Simulation summary

W diffusion along the coincidence interface of Mo(001) with TiN(001), surface cell ratio 8:9, misorientation 45°, ε1 = -0.7% and ε2 = -0.7% in TiN by RPBE (remark: the same calculation in r2SCAN missed its lab check; an idealized interface) → W–V pair migration energy along [010] (Mo sites) 1.85 eV, W–V pair migration energy along [-100] (Mo sites) 1.85 eV, W interstitial/interstitialcy migration energy, [010] direction 1.85 eV, W interstitial/interstitialcy migration energy, [-100] direction 1.85 eV